First-principles data

When the cleavage of the Ge–O bond by H3PO4 in water for the Ge(OH)3-OGe(OH)3 cluster model of GeO2 (1 extra explicit H2O, 1 M etchant, associative mechanism) is calculated with LC-ωPBE-D3(BJ)/SMD//B3LYP-D4 (remark: this method missed its lab check; in ωB97M-V/SMD it lies below a neighboring minimum, so is no barrier from that side), the ΔG(separated reactants → TS2) at 25 °C (H transfer) is 11.0 kJ mol⁻¹ and the TS4 Gibbs energy ΔG referenced to the separate reactants at 25 °C (Ge–O bond rupture) is 24.6 kJ mol⁻¹.
We ran r2SCAN on r2SCAN+rVV10 geometries on a free-standing (110) film of 6 cation layers cut from rutile (P42/mnm) SnO2 (2×1 cell, bare, doped with 2 Al for Sn and 1 O vacancy per 43 Å² cell, dopants in the outermost cation layer) (remark: the same calculation in r2SCAN+rVV10 missed its lab check) and found that its energy of segregation from the centre of the film (negative if exothermic) is -0.287 eV per Al.
We ran HSE06 + one-dimensional multiphonon theory on the sulfur–carbon complex (S_Si–C_Si) in diamond cubic Si (total magnetization (μB): 1 for q = +1, 0 for q = 0) (remark: other routes probably dominate; such values missed their lab check badly, and real capture can be far faster) and found that its σn (direct multiphonon, 300 K, q = +1) is 4.1e-21 cm², its σn (direct multiphonon, 150 K, q = +1) is 4.3e-22 cm², its σn (direct multiphonon, 450 K, q = +1) is 3.9e-20 cm², its electron capture coefficient Cn at room temperature by direct multiphonon capture, initial charge state +1 is 8.5e-14 cm³/s and its Ea of the electron capture cross section around 300 K, defect initially in charge state +1 is 0.13 eV.
When a single Cu atom adsorbed at the B step edge (triangular microfacet) of Ti(0001) is calculated with transition-state theory on r2SCAN+rVV10 with PBEsol's prefactor (remark: this method missed its lab check on barriers), the jump rate per path parallel to the step at its foot, 25 °C is 7.2e+06 s⁻¹, the jump rate per path parallel to the step at its foot, 100 °C is 8.7e+07 s⁻¹, the jump rate per path parallel to the step at its foot, 250 °C is 1.5e+09 s⁻¹ and the jump rate per path parallel to the step at its foot, 400 °C is 7.2e+09 s⁻¹.
When a surface Si atom (bonded to 3 N, and to C of the adsorbate; 0.1 Å below the adsorbate-free surface's top heavy atom) beside the adsorbed product of the step AlMe2(OiPr) → AlMe(OiPr)* + Me* on pristine β-Si3N4(0001) (adsorbed at an areal density of 0.67/nm²) is calculated with HSE06 ΔSCF on r2SCAN+rVV10 geometries (remark: its lab check passed, but had no case like this; the surface is metastable, as it has a lower form; the product may have lower forms), the EB(Si 2p3/2) (adsorbate-free surface E_vac = 0, calibrated to one experimental line) is 106.63 eV and the Si 2p3/2 core-level shift with respect to the substrate line is -0.18 eV.
We ran LAK on r2SCAN geometries on a Ga atom (bonded to 4 O; 3.65 Å from the defect) at interstitial H (charge +1; as a hydroxyl; nearest metals In at 2.6 Å, Zn at 2.7 Å, In at 2.7 Å, Ga at 2.7 Å and In at 3.0 Å) in amorphous multicomponent oxide with In, Ga and Zn cations in a mole ratio of 2:1:2 (remark: such values missed their lab check; a learned potential made the glass) and found that its quadrupole interaction constant C_Q of the ⁷¹Ga nucleus is 18.2 MHz.
We ran B3LYP-D4/C-PCM on the intermediate in the aqueous cleavage of the Si-O bond of Si(OH)3-OH by water (helped by acetic acid) (3 further explicit waters, etchant at 1 mol/L, associative path; at this point: adduct) and found that its Si–O(leaving group) distance is 1.963 Å.
We ran rev-vdW-DF2 on CH3CH2OH* → CH2CH2OH* + H* on Ru(0001) precovered with 2.9 tmm nm⁻² (1.02 nm² cell, tmm: trimethylenemethane) (remark: not checked against measurements) and found that its reaction energy relative to isolated adsorbed species, without coadsorbate interactions is 0.42 eV.
We ran HISS on an O vacancy near the interface of amorphous Al2O3 on ZnO(11-20) (0.8 Å into the amorphous Al2O3 from interface 2, at a site bonded to 2 Al + 1 Zn) (remark: one site in one model; includes a wider rearrangement of the stack; not converged with the cell's size; a lower structure may be missing; the same calculation in HSE06 missed its lab check) and found that its U_eff (q = +1) is -1.64 eV.
When an extra Zr atom in hydrogenated amorphous silicon carbonitride (SiCN:H) with 39% H (Fermi level at mid-gap) is calculated with PBEsol on r2SCAN geometries (remark: not checked against measurements; the glass is a bond-switching model; no lower charge was tried), the minimum-energy charge state q is 0.00 e.
When an O atom (bonded to C, and to Ge of the surface) of intact adsorbed EtCOOH on pristine p(2×2)-reconstructed Ge(100) with buckled dimers (adsorbed at an areal density of 0.78/nm²) is calculated with r2SCAN on r2SCAN+rVV10 geometries (remark: less sure, as electrons probably drifted into a level that the hole pulls down), the Bader charge of O with the core hole (hole charge included) is -0.74 e and the number of electrons gained by the adsorbate on core-hole formation from Bader analysis, which overestimates the charge transfer is 0.31.
When the aqueous-phase oxidation of AlCl2(H2O)-SbH2 (a model cluster for AlSb) with H2O2 at the Al-Sb bond (3 additional explicit water molecules, 1 M etchant, stepwise oxidation) is calculated with ωB97M-V/SMD//B3LYP-D4 (remark: this method missed its lab check; includes the metal's uptake of water; the metal may hold too few waters), the electronic energy of the pre-reaction complex with respect to the separated reactants is -57.9 kJ mol⁻¹, the ΔE‡_el (separated reactants → TS1, Al-O bond formation) is -44.7 kJ mol⁻¹, the electronic energy change from separated reactants to the intermediate in which the metal has gained a ligand other than water and the bond is still intact is -52.5 kJ mol⁻¹, the ZPE-uncorrected electronic energy of TS2 relative to separated reactants, Sb-O forming, Al-Sb and O-O breaking plus H transfer is -13.1 kJ mol⁻¹ and the electronic energy of the post-reactive complex measured from the reactants at infinite separation is -493.9 kJ mol⁻¹.
We ran r2SCAN+rVV10 with HSE06 band edges on interstitial titanium in 1T-HfS2 in No. 164 (remark: a lower state may be missing; a further charge may be stable) and found that its lower end of the stable charge-state range is 0.00 e.
We ran optB88-vdW//rev-vdW-DF2 on the reaction N2H4* → 2 NH2* on Mo(321) precovered with 3.6 N(CH3)2 per nm² (1.11 nm² cell) (remark: not checked against measurements) and found that its reaction energy relative to isolated adsorbed species, without coadsorbate interactions is -3.14 eV.
We ran rev-vdW-DF2 on C absorbed interstitially beneath the Ni-terminated (100) surface of δ-phase Ni2Si (axes b < a < c, 1.9 C atoms/nm², most stable site up to 2.15 Å deep) and found that its z(C) − z(top atoms of clean surface) is -1.69 Å, its nearest C–Ni separation is 1.93 Å, its nearest C–Si separation is 2.01 Å and its q_Bader(C) is -1.05 e.
When the beryllium–aluminum complex (Be_B–Al_B) in h-BN in No. 194 (at the measured lattice, charge +1, spin 1, about C1 symmetry, nucleus: Be with 3 N at 1.55 to 1.58 Å, part of the defect, 1.58 Å from the atom with the most spin) is calculated with HSE06, the isotropic ⁹Be HFCC a_iso is 4.53 MHz, the ⁹Be dipolar HFC constant A_dip (A∥ = A_iso + 2A_dip) is -0.77 MHz, the CQ(⁹Be) is 2.20 MHz, the electric field gradient asymmetry parameter is 0.33, the Voronoi spin population of the atom is 0.001 electrons and the s-orbital spin population in the atom's PAW sphere is -0.007 electrons.